{"compound": "CuAl5", "space_group": "P-3m1", "system": "Au substituting for Cu, 1 in 4", "method": "DFT-r2SCAN", "substitution energy [eV]": -0.4}